Calculations on WMoSe2Te2 [P3m1] with B3LYP yield a theoretical largest gap near EF of 1.330 eV and a theoretical electronic gap between occupied and empty levels of 1.330 eV.